DFT results

1. Rb<sub>2</sub>TaBr<sub>6</sub>Cl in No. 227: DFT (r2SCAN) ΔH<sub>f</sub> -1.48 eV/atom
2. GdOs<sub>2</sub>Si<sub>2</sub> in No. 139: DFT (PBE) ΔH<sub>f</sub> -0.70 eV/atom
3. K<sub>4</sub>Ni<sub>3</sub>F<sub>12</sub> in No. 139: r²SCAN+U ΔH<sub>f</sub> -2.52 eV/atom
4. CrCoGe in No. 189: DFT (PBE) ΔH<sub>f</sub> -0.08 eV/atom
5. CsCuZn<sub>2</sub>Se<sub>3</sub> in No. 17: DFT (r2SCAN) ΔH<sub>f</sub> -0.81 eV/atom
6. CrSe2 in P-3m1: r²SCAN+rVV10 ΔH<sub>f</sub> -0.65 eV/atom
7. TlSbSe<sub>2</sub> in No. 6: r²SCAN+rVV10 ΔH<sub>f</sub> -0.36 eV/atom
8. Cu2ZnGeSe4 in I-4: HSEsol ΔH<sub>f</sub> -0.50 eV/atom
9. Na2CoO3 in Cmc21: r²SCAN+rVV10 ΔH<sub>f</sub> -1.47 eV/atom
10. Ca<sub>2</sub>Cu<sub>3</sub>O<sub>6</sub> in No. 12: DFT (PBEsol) ΔH<sub>f</sub> -1.51 eV/atom
11. Cs<sub>2</sub>TiTe<sub>3</sub> in No. 63: DFT (PBE) ΔH<sub>f</sub> -0.90 eV/atom
12. LaHf<sub>2</sub>TaO<sub>8</sub> in No. 3: DFT (r2SCAN) ΔH<sub>f</sub> -3.59 eV/atom
13. KYMn<sub>2</sub>O<sub>6</sub> in No. 26: DFT (r2SCAN) ΔH<sub>f</sub> -2.46 eV/atom
14. ScCo<sub>3</sub>C<sub>2</sub> in No. 191: DFT (r2SCAN) ΔH<sub>f</sub> -0.07 eV/atom
15. F$_6$LuNp in Pmn2$_1$, No. 31: DFT (r2SCAN) ΔH<sub>f</sub> -4.27 eV/atom
16. Li<sub>4</sub>Mg<sub>3</sub>GeAs<sub>2</sub> in No. 156: DFT (r2SCAN) ΔH<sub>f</sub> -0.68 eV/atom